tetragonal MnNa3Sb2 [I-42d, no. 122] by r²SCAN => net moment 0.67 μB/atom
monoclinic germanium dioxide [P2/m, no. 10] by r2SCAN+rVV10 => density 5.50 g/cm³, energy above competing phases 121 meV/atom, cohesive energy 5.04 eV/atom; vs observed: GeO2 (amorphous): density 3.63 g/cm³ (290 K); GeO2 (phase not stated): cohesive energy 340.9 kcal/mol (atomization energy per formula unit)
K3Au3Bi2 [R-3m] by a learned potential, harmonic, on a structure that the potential relaxed and DFT didn't => lowest optical phonon at Γ (negative if imaginary) by a learned potential 37 cm⁻¹, highest phonon at Γ without the LO shift by a learned potential 164 cm⁻¹, lowest phonon among the waves that double the cell (negative if imaginary) by a learned potential 19 cm⁻¹, most imaginary phonon (negative, or 0 if there is none) by a learned potential 0 cm⁻¹, top of the phonon spectrum by a learned potential 169 cm⁻¹, mean phonon frequency by a learned potential 85 cm⁻¹
orthorhombic NiUSi2 [Cmcm, no. 63] by r²SCAN => density 8.93 g/cm³, energy above competing phases -65 meV/atom, cohesive energy 5.52 eV/atom, states at Fermi level 0.56 per eV per atom
Li5Cu3Re8O32 [P3] by r²SCAN => net moment 0.00 μB/atom
Mn2V3O5 [Immm] by r2SCAN+U => largest atomic moment 4.20 μB, magnetisation 0.78 T
rhombohedral Be15B2C7 [R3m, no. 160] by diffusion Monte Carlo on cohesion (with LDA's fixed nodes) => cohesive energy by diffusion Monte Carlo 4.98 eV per atom
orthorhombic WCrN2 [Amm2, no. 38] by r²SCAN => density 10.77 g/cm³, energy above competing phases 40 meV/atom, cohesive energy 5.88 eV/atom, states at Fermi level 0.02 per eV per atom